Relaxed structures from a DFT study of MoO2Cl2 adsorbed on bare anatase TiO2(001)

They can include metastable forms and reference structures, such as a clean host or a free molecule. Learned potentials proposed many of the starting structures, and made any amorphous part.

A slab (Cl2MoO74Ti36), relaxed in r2SCAN+rVV10 with the first 54 atoms held:
113
Lattice="11.3252 0 0 0 11.3252 0 0 0 29" pbc="T T F"
O 3.769 2.027 5
O 7.544 2.027 5
O 11.319 2.027 5
O 3.769 5.802 5
O 7.544 5.802 5
O 11.319 5.802 5
O 3.769 9.577 5
O 7.544 9.577 5
O 11.319 9.577 5
Ti 3.769 3.681 5.552
Ti 7.544 3.681 5.552
Ti 11.319 3.681 5.552
Ti 3.769 7.456 5.552
Ti 7.544 7.456 5.552
Ti 11.319 7.456 5.552
Ti 3.769 11.231 5.552
Ti 7.544 11.231 5.552
Ti 11.319 11.231 5.552
O 1.882 0.134 5.915
O 5.657 0.134 5.915
O 9.432 0.134 5.915
O 1.882 3.909 5.915
O 5.657 3.909 5.915
O 9.432 3.909 5.915
O 1.882 7.684 5.915
O 5.657 7.684 5.915
O 9.432 7.684 5.915
O 3.769 3.637 7.476
O 7.544 3.637 7.476
O 11.319 3.637 7.476
O 3.769 7.412 7.476
O 7.544 7.412 7.476
O 11.319 7.412 7.476
O 3.769 11.187 7.476
O 7.544 11.187 7.476
O 11.319 11.187 7.476
Ti 1.881 3.761 7.87
Ti 5.657 3.761 7.87
Ti 9.432 3.761 7.87
Ti 1.881 7.536 7.87
Ti 5.657 7.536 7.87
Ti 9.432 7.536 7.87
Ti 1.881 11.311 7.87
Ti 5.657 11.311 7.87
Ti 9.432 11.311 7.87
O 1.881 1.839 8.29
O 5.657 1.839 8.29
O 9.432 1.839 8.29
O 1.881 5.614 8.29
O 5.657 5.614 8.29
O 9.432 5.614 8.29
O 1.881 9.389 8.29
O 5.657 9.389 8.29
O 9.432 9.389 8.29
O 1.87 3.744 9.821
O 1.898 7.499 9.838
O 5.657 3.71 9.866
O 9.437 3.723 9.861
O 5.681 7.514 9.86
O 9.419 7.513 9.857
O 1.847 11.283 9.893
O 5.656 11.28 9.865
O 9.468 11.279 9.878
Ti 1.88 5.627 10.221
Ti 5.7 5.64 10.236
Ti 9.413 5.639 10.239
Ti 1.875 1.864 10.282
Ti 5.594 1.851 10.315
Ti 9.455 1.855 10.304
Ti 1.913 9.401 10.279
Ti 5.629 9.427 10.304
Ti 9.477 9.418 10.305
O 7.557 5.518 10.629
O 3.779 5.568 10.576
O 11.316 5.61 10.625
O 3.747 1.805 10.715
O 7.535 1.763 10.731
O 11.31 1.88 10.716
O 0.009 9.299 10.709
O 7.56 9.339 10.731
O 3.783 9.358 10.681
O 1.856 2.342 12.155
O 1.885 5.675 12.183
O 5.684 5.723 12.168
O 9.425 5.745 12.187
O 1.91 9.157 12.198
O 5.587 1.845 12.32
O 9.469 1.969 12.303
O 5.613 9.502 12.301
O 9.505 9.453 12.309
Ti 3.787 5.576 12.452
Ti 11.312 5.696 12.528
Ti 7.537 1.732 12.616
Ti 7.546 5.529 12.579
Ti 7.553 9.295 12.62
Ti 0.001 2.375 12.675
Ti 0.026 9.037 12.691
Ti 3.773 9.083 12.724
Ti 3.714 2.064 12.752
O 3.878 3.891 13.019
O 3.862 7.385 13.041
O 7.579 0.056 13.117
O 7.535 3.87 13.11
O 7.541 7.614 13.121
O 3.054 0.232 13.212
O 11.235 4.051 13.298
O 11.3 7.368 13.295
O 0.443 1.364 14.138
O 0.509 10.103 14.122
Mo 1.711 0.098 14.595
Cl 3.465 9.451 15.029
Cl 3.298 2.167 15.13
O 1.731 0.05 16.269

A slab (Cl2MoO74Ti36), relaxed in r2SCAN+rVV10 with the first 54 atoms held:
113
Lattice="11.3252 0 0 0 11.3252 0 0 0 29" pbc="T T F"
O 3.769 2.027 5
O 7.544 2.027 5
O 11.319 2.027 5
O 3.769 5.802 5
O 7.544 5.802 5
O 11.319 5.802 5
O 3.769 9.577 5
O 7.544 9.577 5
O 11.319 9.577 5
Ti 3.769 3.681 5.552
Ti 7.544 3.681 5.552
Ti 11.319 3.681 5.552
Ti 3.769 7.456 5.552
Ti 7.544 7.456 5.552
Ti 11.319 7.456 5.552
Ti 3.769 11.231 5.552
Ti 7.544 11.231 5.552
Ti 11.319 11.231 5.552
O 1.882 0.134 5.915
O 5.657 0.134 5.915
O 9.432 0.134 5.915
O 1.882 3.909 5.915
O 5.657 3.909 5.915
O 9.432 3.909 5.915
O 1.882 7.684 5.915
O 5.657 7.684 5.915
O 9.432 7.684 5.915
O 3.769 3.637 7.476
O 7.544 3.637 7.476
O 11.319 3.637 7.476
O 3.769 7.412 7.476
O 7.544 7.412 7.476
O 11.319 7.412 7.476
O 3.769 11.187 7.476
O 7.544 11.187 7.476
O 11.319 11.187 7.476
Ti 1.881 3.761 7.87
Ti 5.657 3.761 7.87
Ti 9.432 3.761 7.87
Ti 1.881 7.536 7.87
Ti 5.657 7.536 7.87
Ti 9.432 7.536 7.87
Ti 1.881 11.311 7.87
Ti 5.657 11.311 7.87
Ti 9.432 11.311 7.87
O 1.881 1.839 8.29
O 5.657 1.839 8.29
O 9.432 1.839 8.29
O 1.881 5.614 8.29
O 5.657 5.614 8.29
O 9.432 5.614 8.29
O 1.881 9.389 8.29
O 5.657 9.389 8.29
O 9.432 9.389 8.29
O 9.395 7.527 9.799
O 9.433 11.268 9.828
O 1.854 3.729 9.874
O 5.683 3.727 9.878
O 9.428 3.731 9.892
O 1.889 7.494 9.86
O 5.685 7.492 9.867
O 1.892 11.288 9.861
O 5.635 11.287 9.861
Ti 1.908 9.413 10.241
Ti 5.636 9.412 10.245
Ti 9.422 9.402 10.227
Ti 9.454 1.848 10.27
Ti 1.827 1.873 10.31
Ti 5.678 1.872 10.3
Ti 1.842 5.631 10.303
Ti 5.703 5.629 10.321
Ti 9.427 5.65 10.275
O 3.773 9.294 10.632
O 11.318 9.347 10.612
O 7.537 9.374 10.644
O 3.756 1.793 10.736
O 7.542 1.757 10.695
O 11.317 1.774 10.706
O 3.779 5.538 10.719
O 7.564 5.592 10.746
O 11.306 5.648 10.69
O 9.428 6.339 12.1
O 9.433 1.471 12.165
O 1.895 9.497 12.175
O 5.642 9.5 12.189
O 9.428 9.461 12.199
O 1.807 1.919 12.331
O 5.707 1.889 12.301
O 1.824 5.701 12.28
O 5.709 5.755 12.308
Ti 0.001 9.391 12.506
Ti 3.75 1.74 12.621
Ti 3.786 5.527 12.608
Ti 3.765 9.304 12.579
Ti 7.53 9.438 12.554
Ti 7.546 1.437 12.656
Ti 11.283 5.98 12.681
Ti 7.617 6.143 12.702
Ti 11.286 1.468 12.758
O 10.381 4.161 12.848
O 3.757 0.059 13.122
O 3.782 3.848 13.103
O 3.757 7.647 13.118
O 0.084 7.726 13.189
O 0.073 11.109 13.239
O 7.475 11.118 13.312
O 7.454 7.82 13.363
O 8.08 2.55 14.047
O 8.227 5.067 14.012
O 10.707 2.244 14.377
Mo 9.5 3.658 14.367
Cl 0.032 5.437 15.025
Cl 9.254 3.754 16.635

A slab (Cl2MoO74Ti36), relaxed in r2SCAN+rVV10 with the first 54 atoms held:
113
Lattice="11.3252 0 0 0 11.3252 0 0 0 29" pbc="T T F"
O 3.769 2.027 5
O 7.544 2.027 5
O 11.319 2.027 5
O 3.769 5.802 5
O 7.544 5.802 5
O 11.319 5.802 5
O 3.769 9.577 5
O 7.544 9.577 5
O 11.319 9.577 5
Ti 3.769 3.681 5.552
Ti 7.544 3.681 5.552
Ti 11.319 3.681 5.552
Ti 3.769 7.456 5.552
Ti 7.544 7.456 5.552
Ti 11.319 7.456 5.552
Ti 3.769 11.231 5.552
Ti 7.544 11.231 5.552
Ti 11.319 11.231 5.552
O 1.882 0.134 5.915
O 5.657 0.134 5.915
O 9.432 0.134 5.915
O 1.882 3.909 5.915
O 5.657 3.909 5.915
O 9.432 3.909 5.915
O 1.882 7.684 5.915
O 5.657 7.684 5.915
O 9.432 7.684 5.915
O 3.769 3.637 7.476
O 7.544 3.637 7.476
O 11.319 3.637 7.476
O 3.769 7.412 7.476
O 7.544 7.412 7.476
O 11.319 7.412 7.476
O 3.769 11.187 7.476
O 7.544 11.187 7.476
O 11.319 11.187 7.476
Ti 1.881 3.761 7.87
Ti 5.657 3.761 7.87
Ti 9.432 3.761 7.87
Ti 1.881 7.536 7.87
Ti 5.657 7.536 7.87
Ti 9.432 7.536 7.87
Ti 1.881 11.311 7.87
Ti 5.657 11.311 7.87
Ti 9.432 11.311 7.87
O 1.881 1.839 8.29
O 5.657 1.839 8.29
O 9.432 1.839 8.29
O 1.881 5.614 8.29
O 5.657 5.614 8.29
O 9.432 5.614 8.29
O 1.881 9.389 8.29
O 5.657 9.389 8.29
O 9.432 9.389 8.29
O 5.665 11.291 9.827
O 9.497 11.282 9.848
O 1.839 3.724 9.859
O 5.667 3.725 9.855
O 9.421 3.741 9.859
O 1.957 7.5 9.867
O 5.627 7.508 9.884
O 9.401 7.498 9.877
O 1.858 11.265 9.857
Ti 1.841 1.855 10.241
Ti 5.709 1.857 10.239
Ti 9.436 1.882 10.264
Ti 1.893 5.633 10.286
Ti 5.614 5.636 10.291
Ti 9.361 5.651 10.334
Ti 1.925 9.399 10.276
Ti 5.718 9.425 10.26
Ti 9.443 9.434 10.282
O 3.768 1.766 10.595
O 7.565 1.756 10.644
O 7.58 9.449 10.622
O 11.316 1.761 10.653
O 3.741 5.448 10.671
O 11.304 5.562 10.712
O 0.043 9.279 10.697
O 3.794 9.472 10.691
O 7.483 5.523 10.751
O 1.887 1.882 12.191
O 5.653 1.893 12.186
O 9.451 2.022 12.215
O 9.465 9.58 12.244
O 5.704 9.684 12.17
O 1.923 5.717 12.272
O 5.525 5.692 12.271
O 9.388 5.664 12.297
O 1.964 9.425 12.303
Ti 3.778 1.78 12.458
Ti 7.566 1.82 12.598
Ti 11.319 1.753 12.589
Ti 11.297 5.511 12.607
Ti 0.022 9.288 12.598
Ti 7.584 9.379 12.633
Ti 3.829 9.74 12.609
Ti 3.719 5.216 12.693
Ti 7.453 5.518 12.73
O 7.584 7.663 12.683
O 0.015 0.093 13.129
O 3.741 3.527 13.094
O 0.037 3.838 13.129
O 11.303 7.622 13.124
O 3.766 0.086 13.22
O 7.606 0.213 13.19
O 7.478 3.822 13.174
O 4.332 8.396 13.906
O 6.602 6.368 14.586
O 6.83 9.101 14.689
Cl 3.615 5.848 14.944
Mo 5.707 7.817 14.94
Cl 5.255 7.95 17.128
